DFT results

[MACE-MPA-0 (machine-learned potential)] BaCO3 (C2/m), (100) surface, 13.5 Å film: surface energy γ = 0.4 J/m2
[PET-MAD-S 1.6 (machine-learned potential)] Al₃Ga₂P₄As (Cm), (010) facet, 3.9 Å film: surface energy γ = 0.7 J/m2
[GGA-PBEsol] Sc₃Li₂NaN₃Cl₃ (Cm), (010) facet, 10.0 Å film: surface energy γ = 1.2 J/m2
[LDA] PbSi₉ (R3m), (112̄0) facet, 5.9 Å film (remark: doubtful: it includes the strain energy of another functional's geometry): surface energy γ = 1.1 J/m2
[r²SCAN] NbSiC2 (P3m1), (11-20) surface, 8.0 Å film (remark: doubtful: it includes the strain energy of another functional's geometry): surface energy γ = 2.0 J/m2
[GGA-PBEsol] ordered Sr₀.₂Ca₀.₈S (R3̄m), (112̄0) facet, 6.1 Å film: surface energy γ = 1.0 J/m2
[LDA] fcc indium, (001) facet, 21.1 Å film (remark: doubtful: it includes the strain energy of another functional's geometry): surface energy γ = 0.5 J/m2; vs observed: In (I4/mmm): mean surface energy = 0.6 J/m²
[PET-OMat-S (machine-learned potential)] TaBaS₃ (P6₃/mmc), (101̄0) facet, 6.0 Å film: surface energy γ = 0.2 J/m2